Formula & Case & Method & Remark & Δ(E$_{vac}$ − E$_{VBM}$) relative to the bare film (bulk VBM, mean of the two faces) [eV] \\
\hline
unsupported 5-cation-layer HfO$_{2}$ (101) slab cleaved from the tetragonal P42/nmc phase & HCl adsorbed on both surfaces at 1 per 45 Å² each, indexed to lattice parameters 3.6, 3.6 and 5.2 Å & r2SCAN+rVV10 & not checked against measurements; the bare film is only metastable; sensitive to the arrangement of H & 0.45 \\